crystal & symmetry & case & theory & remark & result \\
\hline
barium tungsten oxide (BaW$_{2}$O$_{6}$) & C2/m & - & HISS+SOC & - & volume 14.9 Å³/atom \\
Ti-Cu-Al compound TiCu$_{2}$Al & F$\bar{4}$3m & in the TiCu$_{2}$Ga lattice & DFT (PBEsol) & - & density of states within about 0.2 eV of the Fermi level 0.575 states/eV per atom; mean Fermi velocity 3.321 10⁵ m/s; Drude plasma energy (mean over directions) 4.025 eV; resistivity times mean free path, ρλ (mean over directions) 11.35 10⁻¹⁶ Ω m² \\
CsRb3Te2 & P-4m2 & - & hybrid DFT (HSE06) & - & calculated smallest direct gap 2.616 eV \\
barium tantalum fluoride (BaTa$_{2}$F$_{6}$) & P$\bar{3}$1m & - & DFT (r2SCAN) & - & density 7.581 g/cm³; mean distance to the nearest neighbour 2.240 Å; lattice constant a 4.744 Å; lattice constant c 6.891 Å; mean distance from the Ta site to its 6 nearest neighbours 2.199 Å \\
strontium cadmium selenide (SrCd$_{5}$Se$_{6}$) & C2/m & - & DFT (r2SCAN) & - & volume 24.3 Å³/atom \\
SnAs$_{2}$Se$_{4}$ & R$\bar{3}$m & - & r²SCAN+rVV10 & - & hole mass (harmonic mean over directions) 0.231 m_e \\
Ag$_{2}$Bi$_{2}$S$_{3}$Se & C2 & - & DFT (r2SCAN) & doubtful & hole mass (harmonic mean over directions) 1.052 m_e \\
silver indium oxide (Ag$_{5}$InO$_{4}$) & P2/m & - & DFT (PBEsol) & - & lowest optical phonon at the zone centre (negative if imaginary) -137.2 cm⁻¹ \\